Q: What does rev-vdW-DF2//r²SCAN+rVV10 give for a neutral O atom on P's site in clean InP(001)-(2×4) in the mixed-dimer model (A = 2.77 nm² per surface cell) (remark: r2SCAN+rVV10 missed its lab check; includes a rearrangement of the surface)?
A: The segregation energy from the seventh atomic layer to the top atomic layer (negative if favourable) is -0.44 eV.